{"formula": "K2Al2SeS3", "sg": "P1", "xc": "r2SCAN", "median energy of the optical transitions [eV]": 7.519, "energy of mixing from KAlS2 and KAlSe2 in the C2/c structure [meV/atom]": 1.615}
{"formula": "zinc metastannate", "sg": "No. 167", "xc": "DD-r²SCANH", "median energy of the optical transitions [eV]": 11.47}
{"formula": "Na5LiBi2O8 (sodium lithium bismuth oxide)", "sg": "No. 65", "xc": "HSE06", "median energy of the optical transitions [eV]": 7.214}
{"formula": "arsenopyrite-type RhP2", "sg": "P21/c", "xc": "v2-sregTM", "median energy of the optical transitions [eV]": 3.359}
{"formula": "Cs3TlK4S4 (cesium thallium potassium sulfide)", "sg": "No. 6", "xc": "r2SCAN", "median energy of the optical transitions [eV]": 5.637}
{"formula": "Cs2LiAgBr3Cl", "sg": "P4mm", "xc": "HSE06", "median energy of the optical transitions [eV]": 9.926}
{"formula": "Zr3TiO8 (zirconium titanium oxide)", "sg": "No. 6", "xc": "PBEsol", "median energy of the optical transitions [eV]": 7.255}
{"formula": "intermetallic FeOsIn6", "sg": "No. 31", "xc": "TM", "median energy of the optical transitions [eV]": 2.310}
{"formula": "Cu2HgSe2SiTe2", "sg": "No. 39", "xc": "r²SCANh", "median energy of the optical transitions [eV]": 4.237}
{"formula": "CdMgPb2Se6Sn2", "sg": "No. 5", "xc": "HSE06+BSE", "median energy of the optical transitions [eV]": 2.777}
{"formula": "ZrFe2Sn", "sg": "Fm-3m", "xc": "r²SCAN+rVV10", "median energy of the optical transitions [eV]": 2.208}
{"formula": "CoAsP", "sg": "P21/c", "xc": "r²SCAN0", "median energy of the optical transitions [eV]": 4.155}